{"formula": "hafnium carbodiimide", "sg": "Pn-3m", "xc": "r2SCAN meta-GGA", "CB to CB+1 separation ΔE at the CBM k-point [eV]": 0.00, "minimum energy spacing between the highest and second-highest valence bands near the band edge [eV]": 0.00, "effective hole mass mh* along the direction of smallest mass [m_e]": 1.25, "maximum eigenvalue of the hole effective-mass tensor [m_e]": 1.25, "energy separation between the VBM and the opposite-spin valence band edge [eV]": 0.00, "energy separation to the next band at the valence band maximum [eV]": 0.00}
{"formula": "K4TeO5", "sg": "P-1", "xc": "r2SCAN meta-GGA", "CB to CB+1 separation ΔE at the CBM k-point [eV]": 1.82, "minimum energy spacing between the highest and second-highest valence bands near the band edge [eV]": 0.02, "effective hole mass mh* along the direction of smallest mass [m_e]": 4.62, "energy separation between the VBM and the opposite-spin valence band edge [eV]": 0.00, "energy separation to the next band at the valence band maximum [eV]": 0.15}